1. TaCoIr in P63/mmc, 193Ir Mössbauer spectrum: r2SCAN Mössbauer quadrupole splitting of iridium -2.03 mm/s, V_zz(Ir) -13.2 ×10²¹ V/m², electric field gradient asymmetry η at the iridium nucleus 0.00
2. orthorhombic PbVO₂(SeO₃)F in Pbca, No. 61, geometry optimized with r2SCAN: G₀W₀@HSE06 computed VBM–CBM gap 5.02 eV [experiment: PbVO2(SeO3)F (orthorhombic): band gap 2.69 eV]